* vacant O site in amorphous In–Ga oxide (In:Ga = 1:1), 180-atom supercell, sample 5: HSE06 (remark: a learned potential made the glass; not checked against measurements) long-range migration enthalpy E$_m$ from the ground-state site, q = +2 0.91 eV